DFT results

Task: estimate the DFT (r2SCAN) result for F on O's site next to S on O's site in monoclinic HfO2 (space group P21/c) (charge -1, on the O site with 3 Hf at 2.04 to 2.14 Å) (remark: such values missed their lab check, which had only other elements; the frozen core may make Hf's shifts 10 to 20% too large).
Answer: initial-state Hf 4f binding-energy shift from the perfect crystal (one atom 4.3 Å from the defect's centre) -0.51 eV, initial-state Hf 4f binding-energy shift from the perfect crystal (one atom 4.9 Å from the defect's centre) -0.30 eV, initial-state Hf 4f binding-energy shift from the perfect crystal (one atom 5.0 Å from the defect's centre) -0.36 eV and initial-state Hf 4f binding-energy shift from the perfect crystal (one atom 5.1 Å from the defect's centre) -0.39 eV